We ran DFT-r2SCAN on AlZn4Au3Ca2 (P-4m2, tetragonal) and found that its imaginary dielectric function ε2 (interband only) at 0.5 eV is 90, its imaginary dielectric function ε2 (interband only) at 0.75 eV is 49, its imaginary dielectric function ε2 (interband only) at 1 eV is 32, its imaginary dielectric function ε2 (interband only) at 1.25 eV is 21, its imaginary dielectric function ε2 (interband only) at 1.5 eV is 20 and its imaginary dielectric function ε2 (interband only) at 2 eV is 14.

When CaAgScSe3 (P21/m) is calculated with DFT-r2SCAN, the stiffness matrix element C46 is 1.0 GPa.

When AgTe2Se (I4mm, tetragonal) is calculated with r2SCAN+rVV10, the imaginary dielectric function ε2 (interband only) at 3 eV is 7.9 and the imaginary dielectric function ε2 (interband only) at 5 eV is 3.9.

When Sc2Y5La4 (C2/m, monoclinic) is calculated with DFT-r2SCAN, the ρλ figure of merit along the worst transport axis is 37.8 ×10⁻¹⁶ Ω m².

We ran r2SCAN+rVV10 on C10H6F4I2N2S (P-1, triclinic) and found that its hull distance is 338 meV atom⁻¹, its cohesive energy (E_coh) is 4.69 eV/atom, its calculated density is 2.61 g/cc and its heat of formation with spin-orbit effects included is -0.283 eV/atom.

We ran DFT-r2SCAN on Ni2LaGe (R-3m, rhombohedral) and found that its hyperbolic bandwidth is 0.00 eV and its mean imaginary dielectric constant ε₂ due to interband transitions at wavelengths of 800 to 2500 nm is 25.

We ran DFT-r2SCAN on BaRhP (Cmce) and found that its nearest-neighbour Rh–P distance is 2.24 Å and its nearest-neighbour Ba–Rh distance is 3.39 Å.

When TlKH2Cl4 (I422, tetragonal) is calculated with r2SCAN shifted to the HSE06 gap, the optical absorption edge at 1 μm⁻¹ (direct transitions only) is 5.16 eV, the calculated absorption onset energy minus bandgap is 0.12 eV, the optical absorption edge at 10 μm⁻¹ (direct transitions only) is 5.57 eV, the α_dir(589 nm) is 0.00 per μm and the maximum theoretical PV efficiency for a 0.5-micrometer-thick absorber (direct absorption only) is 0.0 %.

When ThCu2Ca2S5 (C2/m, monoclinic) is calculated with DFT-r2SCAN, the effective mass of electrons is 0.74 m₀.

We ran r2SCAN+U on PuCa2K3O6 (C2/m, monoclinic) and found that its average Bader volume per K atom is 18.6 Å3, its average Bader volume per Ca atom is 12.1 Å3, its average Bader volume per Pu atom is 15.0 Å3 and its average Bader volume per O atom is 16.2 Å3.

When Au2NiMgO6 (C2/c, monoclinic) is calculated with r2SCAN+U, the nearest-neighbour Au–O distance is 1.91 Å, the nearest-neighbour Ni–O distance is 1.92 Å and the nearest-neighbour Mg–O distance is 2.00 Å.

We ran r2SCAN+rVV10 on Gd2Cs2SeS3 (P3m1, trigonal) and found that its EFG Vzz (Se) is 0.97 ×10²¹ V/m² and its ηQ(Se) is 0.02.

When Os3Na5O12 (P31m, trigonal) is calculated with DFT-HSE06, the calculated Eg (one spin channel) is 1.99 eV.

When NaTlPb2Cl6 (R3) is calculated with r2SCAN+rVV10, the effective mass of electrons is 1.60 m₀.

When BiLa2AsO6 (Cmc21, orthorhombic) is calculated with DFT-r2SCAN, the mh* along b is 5.1 m₀, the mh* (∥ c) is 6.1 m₀ and the m*h,a is 9.7 m₀.

When Sc4AsP2S (P2/m, monoclinic) is calculated with DFT-r2SCAN, the ρλ figure of merit along the worst transport axis is 22.7 ×10⁻¹⁶ Ω m².